DFT results

DD-r2SCAN predicts that the lanthanum-titanium pair (La_Zr–Ti_Hf) in ordered Hf0.5Zr0.5O2 (Pc) (atomically ordered alloy, global-minimum geometry for each charge state q) (remark: not checked against measurements) has a relaxation volume in charge state -2 with the Fermi level at the valence band maximum of 13.3 Å³ and a relaxation volume for q = -2, E_F at the CBM of 9.0 Å³.

r2SCAN+rVV10 predicts that the etch step *AlCl2 + HCl(g) → *AlCl2-Cl + H (on 1 N), where Cl is shared with Al (HCl splitting its H-Cl bond; once the site has reacted with 2 HCl) on bare AlN(10-10) (0.93 nm² cell) (remark: the molecule first splits at other atoms; the reference surface relaxed to a lower form; the saddle covers only a later part of the step; the site starts with other ligands than the equation's) has a change in outward dipole moment per cell from the initial surface to the transition state of 0.02 e Å.

RPBE+D4 predicts that diffusive transport of oxygen in the bulk of copper (remark: the same calculation in r2SCAN missed its lab check) has an interstitial O migration barrier of 0.58 eV.

r2SCAN+rVV10 on rev-vdW-DF2 geometries predicts that an ordered monolayer of the phosphonic acid C18H39O3P (R-PO(OH)2 → RPO3H* + ½ H2, R = octadecyl) on bare NiAl(110) (4.33 molecules per nm², 1 per cell) (remark: this kind of calculation missed its lab check; such changes were mostly too negative) has a ΔΦ of -2.02 eV.

LAK on r2SCAN geometries predicts that an H atom (of a hydroxyl; nearest O at 1.008 and 1.56 Å; its O has Zn at 1.99 Å (which has 4 O), Zn at 2.00 Å (5 O), Zn at 2.07 Å (5 O)) at interstitial H (charge +1; as a hydroxyl; nearest metals Zn at 2.4 Å, Zn at 2.5 Å, Zn at 2.5 Å, Zn at 2.6 Å and Zn at 2.8 Å) in amorphous Ga-Zn oxide (Ga:Zn = 1:5) (remark: such values missed their lab check, which had only other elements; a learned potential made the glass; includes a lasting rearrangement of the glass) has a ²H NMR quadrupolar coupling parameter C_Q of 0.167 MHz and a quadrupolar asymmetry of 0.04.

DFT-r2SCAN predicts that a Zn atom (bonded to 4 O; to 5 O without the defect; 3.58 Å from the defect) at interstitial H (charge -1; as a hydroxyl; nearest metals Zn at 2.3 Å, In at 2.5 Å, Ga at 2.8 Å, In at 3.0 Å and Zn at 3.2 Å) in amorphous mixed oxide of indium, gallium and zinc in the atomic proportions 5:1:6 (remark: such values missed their lab check; a learned potential made the glass; it may ionize in a larger cell; metals trap two of the electrons, and in HSE06 such forms are almost never as stable as charge +1; includes a lasting rearrangement of the glass; the sign means little, as η is near 1) has a C_Q(⁶⁷Zn) of 20.0 MHz and a quadrupolar asymmetry of 0.90.

transition-state theory with Eckart tunneling on PW6B95-D3(BJ)//ωB97X-D3(BJ) gives the gas-phase abstraction Al(CH3CH(CH3)O)(CH3)2 + CF3 → Al(CH3CH(CH3)O)(CH2)(CH3) + CHF3 a base-10 logarithm of the limiting high-pressure rate constant k_∞ in cm³ molecule⁻¹ s⁻¹ at 100 °C of -18.5, a base-10 logarithm of the limiting high-pressure rate constant k_∞ in cm³ molecule⁻¹ s⁻¹ at 200 °C of -17.9, a base-10 logarithm of the limiting high-pressure rate constant k_∞ in cm³ molecule⁻¹ s⁻¹ at 300 °C of -17.5 and a base-10 logarithm of the limiting high-pressure rate constant k_∞ in cm³ molecule⁻¹ s⁻¹ at 400 °C of -17.2.

RPBE on rescaled r2SCAN geometries gives cleavage on the (11-20) plane of Re (P63/mmc) (cut between atomic planes 1.38 Å apart) (remark: not checked against measurements; in r2SCAN the structure is unstable, or nearly so, even before it's strained) a Griffith work of fracture after relaxation in a 1×1 in-plane cell (both fracture surfaces together) of 5.85 J/m^2, an unrelaxed work of separation (both surfaces combined) of 6.85 J/m^2 and a critical stress σ_c for rigid cleavage, estimated at the r²SCAN peak-stress opening of 41.1 GPa.

PBEsol on r2SCAN geometries gives the O recoil in Si2N2O (sinoite-type, a > b > c, coordinated by 2 Si, 200-atom cell, T = 0 K, initial velocity along [-0.15 1 0.99], 64° from a bond vector toward a neighbor, aimed to miss the O atom 3.3 Å ahead by 0.7 Å, one run at a recoil energy of 15.7 eV) (remark: not checked against measurements) a highest potential energy of any trajectory frame, referenced to the ideal crystal of 12.09 eV.

DFT-PBEsol gives Au at the coincidence interface of Mo(110) with Ru(0001) (one solute atom per 1.05 nm², matched at 15:16 surface cells, rotated by 24.7°, Ru strained by 3% and 0.9%) (remark: the same calculation in r2SCAN missed its lab check; an idealized interface, with no sites tried inside the Ru) a Rice-Wang change in work of separation per solute atom, solute on the Ru fracture surface (negative if embrittling) of -0.47 eV.

optB86b-vdW on r2SCAN geometries predicts that ruthenium diffusion via vacancies in Pd2Si (P-62m) (at a Pd lattice site with a paired Pd vacancy, rich limits bounded by the pure elements or by spontaneously forming vacancies, no competing compounds included) (remark: the same calculation in r2SCAN missed its lab check; diffusion in real samples may be far faster) has an activation energy of diffusion with equilibrium vacancies, Pd-rich of 2.92 eV and an activation energy of diffusion with equilibrium vacancies, Si-rich of 1.91 eV.

DFT-PBEsol predicts that a 4-atom Nb cluster on Mo(110) (lowest form found, unreacted with the surface) (remark: the same calculation in r2SCAN+rVV10 missed its lab check) has a binding energy per atom relative to isolated adatoms (positive = bound) of 0.61 eV, an E_detach (one atom to an isolated adatom) of 1.05 eV, an E/atom above the bulk metal of 0.25 eV and an E_frag (2 + 2 atoms, fragments adsorbed) of 1.19 eV.